First-principles data

Task: estimate the RPBE result for Ru [Fm-3m] (in shear on (111) along [11-2], other stresses relaxed) (remark: not checked against measurements; in r2SCAN an instability sets in before the peak).
Answer: shear strain (engineering) at peak stress 21 %

Task: estimate the HSE06 result for Ti on Hf's site next to a vacancy of O in HfO2 [Pca21] (charge -1, spin 1/2, on the O site with 4 Hf at a mean 2.18 Å, about C1 symmetry, nucleus: Hf with 6 O at 2.05 to 2.22 Å, 3.35 Å from the atom with the most spin, mean of 2 alike) (remark: the electron may be partly the host's own).
Answer: N↑ − N↓ in the atom's Voronoi cell -0.014 electrons, atomic s spin population ρ$_{s}$ (PAW sphere) -0.001 electrons and d-projected spin magnetization within the atom's PAW sphere -0.007 electrons

Task: estimate the r²SCAN with semicore states result for an O atom (bonded to 2 In and 2 Ga at 1.82 to 2.22 Å) in In-Ga-Zn oxide (amorphous, 1:4:1 metal atomic ratio) (sample 3, generated by quenching, no defect introduced) (remark: such values missed their lab check; a learned potential made the glass).
Answer: oxygen-17 quadrupolar coupling C_Q -2.18 MHz

Q: What does ωB97X-D3(BJ) give for gaseous Y(NH2)(OEt)2⁻ (doublet, anion of: amidodiethoxoyttrium)?
A: The Hirshfeld partial charge on yttrium is 0.20 e, the amido ligand charge (Hirshfeld) is -0.37 e, the per-ligand Hirshfeld charge of ethoxo is -0.41 e, the Hirshfeld spin population ρ$_{spin}$(Y) is 0.93, the sum of Hirshfeld atomic spin populations over the amido ligand is 0.02 and the Hirshfeld spin population on each ethoxo ligand is 0.02.